{"formula": "rhombohedral Hf2CoAuSn2", "sg": "R3m, No. 160", "case": "(11-20) facet, 4.4 Å film", "xc": "PBEsol", "mean distance to the nearest neighbour [Å]": 2.499, "distance between the film's outermost nuclei [Å]": 2.799, "shortest distance between two atoms [Å]": 2.296}